First-principles data

At the HSE06@PBE level, Al5InGa2P6As2 (space group P1) shows a calculated widest gap near the Fermi level of 2.237 eV and a calculated gap between filled and empty levels of 2.237 eV.